DFT results

| compound | symmetry | functional | formation energy per atom [eV per atom] |
|---|---|---|---|
| La2IrTa3O12 | P-1, triclinic | r2SCANh | -3.04 |